We ran PET-OMAD-S (machine-learned potential) on Hg5STe4 in No. 44 ((010)-plane biaxial strain: +2%) and found that its volume is 33.2 Å³ per atom.
When BaRhO6Br in No. 149 is calculated with EV93, the hole mass (harmonic mean over directions) is 2.266 m_e.
When MgB2Te4 in I4/m is calculated with DFT (r2SCAN), the bulk modulus is 27 GPa.
We ran MGGAC on Sc3SnO in No. 221 and found that its density of states within about 0.2 eV of the Fermi level is 0.957 states/eV per atom.
We ran MEAM (force field) on Mn3FeCo2 in No. 123 and found that its lowest optical phonon at the zone centre (negative if imaginary) is 129.7 cm⁻¹.
When InGa2AlP4 in No. 111 is calculated with DFT (r2SCAN), the calculated smallest direct gap is 1.784 eV.
We ran DFT (PBEsol) on Ti3Co3Si2Ge in No. 174 and found that its formation energy is -0.79 eV per atom.
We ran SCAN on Ag2AlBiO4 in No. 10 (remark: doubtful: it includes the strain energy of another functional's geometry) and found that its formation energy is -1.36 eV per atom.